Calculations on W(s) growth from the gas-phase reactants WCl6 + 3 H2 with 6 HCl as the gaseous by-product with r2SCAN+rVV10//rev-vdW-DF2 (remark: this method missed its lab check, putting depositions too far uphill) yield an electronic reaction energy of 1.15 eV, a reaction free energy with each gas at 1 bar (200 °C) of -0.43 eV, a reaction free energy with each gas at 1 bar (300 °C) of -0.75 eV and a reaction free energy with each gas at 1 bar (400 °C) of -1.07 eV.